Simulation summary

formula  system  theory  height above the adsorbate-free surface's top heavy atom [Å]
clean GaN(10-10) slab  F atom (bonded to Mo; F-Mo 1.85 Å) of intact adsorbed MoF6, adsorption density 1.01 nm⁻²  r2SCAN+rVV10  3.6